Q: What does r²SCAN on HSE06 geometries give for Be on B's site next to C on N's site in BN (F-43m) (charge -1, spin 1/2, about C3v symmetry)?
A: The spin population summed over all B atoms is 0.03 electrons, the spin population summed over all Be atoms is 0.14 electrons, the spin population summed over all C atoms is 0.56 electrons and the spin population summed over all N atoms is 0.28 electrons.